{"formula": "stannite-type CdCu2SnTe4", "case": "Fe dopant on a Cu site (FeCu), 12.5% Fe-doped", "xc": "DFT-PBEsol", "remark": "doubtful: the moment doesn't fit the electron count, so bands are partly filled on this k-mesh", "computed gap between the highest occupied and lowest unoccupied levels [eV]": 0.000}
{"formula": "ordered TaPtSe2.5Te1.5", "sg": "P3m1", "xc": "optB86b-vdW", "electronic density of states near the Fermi level (within about 0.4 eV) [states/eV per atom]": 0.424}
{"formula": "SnSi5C2Ge4", "sg": "P3m1", "xc": "DFT-r2SCAN", "cell parameter a [Å]": 3.718, "c lattice constant [Å]": 18.47}
{"formula": "Al3CuY2(010) surface", "sg": "Cm", "case": "11.1 Å slab", "xc": "DFT-HSE06", "computed Eg [eV]": 0.00}
{"formula": "YScSe2", "sg": "P-3m1", "xc": "DFT (LDA)", "remark": "doubtful: it includes the strain energy of another functional's geometry", "formation energy from the elements [eV atom⁻¹]": -1.76}
{"formula": "In3Te4", "sg": "P-43m", "case": "Bi dopant on an In site (BiIn), 1 out of 12", "xc": "OFR2", "electronic density of states near the Fermi level (within about 0.4 eV) [states/eV per atom]": 0.342}
{"formula": "FTi", "sg": "R-3m", "xc": "r2SCAN+D3(BJ)", "computed Eg [eV]": 0.00}
{"formula": "Ti3Pd7", "sg": "C2/m", "case": "(100) surface, 13.7 Å film", "xc": "PET-OMAD-S (machine-learned potential)", "surface energy per unit area [J/m2]": 2.01}
{"formula": "Cl6LaNa3", "sg": "R-3", "xc": "DFT-HSE06", "volume per atom [A^3/atom]": 28.9}
{"formula": "Nb", "case": "substitutional Sb dopant (SbNb), 1 out of 54", "xc": "DFT-PBEsol", "remark": "doubtful", "substitutional energy [eV]": -0.86}
{"formula": "Bi2CaO6Zr", "sg": "R3", "case": "neutral Bi monovacancy (VBi) (site 1 of 2), simulation box of 30 atoms", "xc": "DFT-r2SCAN", "computed gap between the highest occupied and lowest unoccupied levels [eV]": 0.213}
{"formula": "ordered InP0.5Sb0.5(010) surface", "sg": "Ima2", "case": "11.0 Å slab", "xc": "DFT-HSE06", "CBM depth below vacuum [eV]": 3.87}